Computed values

* ScMgPd2Al4 (Amm2, orthorhombic): r²SCAN interband ε2 (3 eV) 12, interband ε2 (5 eV) 6.8
* ScMg4Rh5 (P4/mmm): r²SCAN interband ε2 (3 eV) 8.2, interband ε2 (5 eV) 8.3
* ZrTiNi2Cu2Al2 (P-4m2, tetragonal): r²SCAN interband ε2 (0.5 eV) 14, interband ε2 (0.75 eV) 50, interband ε2 (1 eV) 43, interband ε2 (1.25 eV) 30, interband ε2 (1.5 eV) 21, interband ε2 (2 eV) 13
* NbVIrPt (Pmmm, orthorhombic): r²SCAN interband ε2 (3 eV) 26, interband ε2 (5 eV) 11
* TaRhAuZn (P4mm): r²SCAN interband ε2 (0.5 eV) 84, interband ε2 (0.75 eV) 39, interband ε2 (1 eV) 42, interband ε2 (1.25 eV) 43, interband ε2 (1.5 eV) 28, interband ε2 (2 eV) 19
* LaRu4B4 (P42/n): r²SCAN interband ε2 (0.5 eV) 28, interband ε2 (0.75 eV) 21, interband ε2 (1 eV) 30, interband ε2 (1.25 eV) 28, interband ε2 (1.5 eV) 22, interband ε2 (2 eV) 24
* Mg2Ag3Ga (Cmmm, orthorhombic): r²SCAN interband ε2 (0.5 eV) 98, interband ε2 (0.75 eV) 49, interband ε2 (1 eV) 29, interband ε2 (1.25 eV) 27, interband ε2 (1.5 eV) 22, interband ε2 (2 eV) 14
* La2Pt3Al4Si (P-4m2, tetragonal): r²SCAN interband ε2 (0.5 eV) 70, interband ε2 (0.75 eV) 50, interband ε2 (1 eV) 41, interband ε2 (1.25 eV) 23, interband ε2 (1.5 eV) 19, interband ε2 (2 eV) 17
* SnVSe2 (P-6m2): r²SCAN interband ε2 (3 eV) 13, interband ε2 (5 eV) 8.0
* Zr3Rh2CuAl3 (P-62m): r²SCAN interband ε2 (3 eV) 14, interband ε2 (5 eV) 9.6
* Pt9Cu2Au (P4/mmm): r²SCAN interband ε2 (3 eV) 9.6, interband ε2 (5 eV) 4.5
* Ca2Ir4CuGe3 (P-4m2, tetragonal): r²SCAN interband ε2 (3 eV) 12, interband ε2 (5 eV) 5.8
* Rh2Zn3Ga2 (C2/m, monoclinic): r²SCAN interband ε2 (0.5 eV) 20, interband ε2 (0.75 eV) 34, interband ε2 (1 eV) 29, interband ε2 (1.25 eV) 27, interband ε2 (1.5 eV) 20, interband ε2 (2 eV) 16
* Au7Zn2Al2 (Imm2): r²SCAN interband ε2 (0.5 eV) 145, interband ε2 (0.75 eV) 64, interband ε2 (1 eV) 45, interband ε2 (1.25 eV) 31, interband ε2 (1.5 eV) 24, interband ε2 (2 eV) 16
* NbRu2Zn (P4/mmm, tetragonal): r²SCAN interband ε2 (3 eV) 36, interband ε2 (5 eV) 9.4
* Ca2MgSn (P4/mmm, tetragonal): r²SCAN interband ε2 (3 eV) 10, interband ε2 (5 eV) 4.0
* AgBi3O6 (Cmc21): r²SCAN interband ε2 (3 eV) 1.8, interband ε2 (5 eV) 6.5
* Sr3CaPd (C2/m, monoclinic): r²SCAN interband ε2 (3 eV) 2.4, interband ε2 (5 eV) 1.6
* CaPdAl9 (P63/mmc, hexagonal): r²SCAN interband ε2 (0.5 eV) 71, interband ε2 (0.75 eV) 74, interband ε2 (1 eV) 62, interband ε2 (1.25 eV) 60, interband ε2 (1.5 eV) 45, interband ε2 (2 eV) 33
* Sc3Rh2Si3 (Cmcm, orthorhombic): r²SCAN interband ε2 (3 eV) 12, interband ε2 (5 eV) 8.6
* Sc3AuN (C2/c, monoclinic): r²SCAN interband ε2 (3 eV) 9.3, interband ε2 (5 eV) 8.6
* Y8SiTe3Se3 (R-3m): r2SCAN+rVV10 interband ε2 (3 eV) 5.6, interband ε2 (5 eV) 6.4
* ZnGaSn2 (P4/mmm, tetragonal): r²SCAN interband ε2 (0.5 eV) 124, interband ε2 (0.75 eV) 68, interband ε2 (1 eV) 53, interband ε2 (1.25 eV) 58, interband ε2 (1.5 eV) 40, interband ε2 (2 eV) 18
* SrNi2Sb2 (I4/mmm, tetragonal): r²SCAN interband ε2 (3 eV) 8.7, interband ε2 (5 eV) 6.5
* ordered ScIn1.5Al0.5 (Cmmm, orthorhombic): r²SCAN interband ε2 (0.5 eV) 62, interband ε2 (0.75 eV) 49, interband ε2 (1 eV) 36, interband ε2 (1.25 eV) 26, interband ε2 (1.5 eV) 28, interband ε2 (2 eV) 25
* Y2Ni3RuSi4 (P-4m2, tetragonal): r²SCAN interband ε2 (0.5 eV) 55, interband ε2 (0.75 eV) 49, interband ε2 (1 eV) 32, interband ε2 (1.25 eV) 24, interband ε2 (1.5 eV) 22, interband ε2 (2 eV) 15
* Ba3AuBi3 (Imm2, orthorhombic): r2SCAN+rVV10 interband ε2 (0.5 eV) 19, interband ε2 (0.75 eV) 13, interband ε2 (1 eV) 14, interband ε2 (1.25 eV) 9.7, interband ε2 (1.5 eV) 12, interband ε2 (2 eV) 16
* LaPd4Ga2Al (R-3m, rhombohedral): r²SCAN interband ε2 (0.5 eV) 90, interband ε2 (0.75 eV) 42, interband ε2 (1 eV) 30, interband ε2 (1.25 eV) 25, interband ε2 (1.5 eV) 17, interband ε2 (2 eV) 8.1
* Ta3V2Ru (P4/mmm): r²SCAN interband ε2 (0.5 eV) 68, interband ε2 (0.75 eV) 48, interband ε2 (1 eV) 27, interband ε2 (1.25 eV) 28, interband ε2 (1.5 eV) 29, interband ε2 (2 eV) 24
* C14 Laves phase ZrTc2: r²SCAN interband ε2 (0.5 eV) 83, interband ε2 (0.75 eV) 74, interband ε2 (1 eV) 62, interband ε2 (1.25 eV) 49, interband ε2 (1.5 eV) 48, interband ε2 (2 eV) 34
* VMo2 (Cmcm, orthorhombic): r²SCAN interband ε2 (3 eV) 22, interband ε2 (5 eV) 16
* Ir6In5B2 (P-62m, hexagonal): r²SCAN interband ε2 (3 eV) 9.5, interband ε2 (5 eV) 12